3C-SiC (space group F-43m), Mg on Si's site, 3C polytype, charge -1, spin 1/2, about C3v symmetry, nucleus: Si with 4 C at 1.82 to 1.90 Å, 3.78 Å from the atom with the most spin, mean of 6 alike by HSE06 (remark: the isotropic part lacks core polarization) -> ²⁹Si Fermi contact term 2.60 MHz, A_dip(²⁹Si) (A∥ = A_iso + 2A_dip) -0.22 MHz
Si, Cl(Si) center, charge 0, spin 1/2, about C1 symmetry, nucleus: Si with 3 Si at 2.31 to 2.32 Å, with the most spin by r2SCAN on HSE06 geometries (remark: may be spin-contaminated; the isotropic part lacks core polarization) -> ²⁹Si Fermi contact term -246 MHz, A_dip(²⁹Si) (A∥ = A_iso + 2A_dip) -55.3 MHz